Calculated properties

Q: What does ωB97M-V//PBE0-D3(BJ) give for the gas-phase reaction AsH2Et → AsH + C2H6 (remark: not checked against measurements; the products need a change of spin)?
A: The HTS − H_reactants at 298 K, single step is 198.4 kJ/mol, the ΔG‡ (298 K, 1 bar), one step is 196 kJ/mol, the ΔG‡ (500 K, 1 bar), one step is 195 kJ/mol and the ΔG‡ (700 K, 1 bar), one step is 195 kJ/mol.